Computed values

r²SCAN on r²SCAN+rVV10 geometries run on 2H-WSe2 (P63/mmc) with Sn on 4.17% of the W sites (6.7×10²⁰ cm⁻³), bulk layered crystal, periodic array of neutral dopants, at the undoped r2SCAN+rVV10 lattice, site symmetry -6m2, no spin-orbit coupling (remark: not checked against measurements; another form is close in energy, and other methods may prefer it) finished: shift on doping of the fourth-lowest level into which the conduction band edge splits (minority spin) = 0.357 eV, spectral weight of the fourth-lowest level into which the conduction band edge splits (minority spin) = 8 %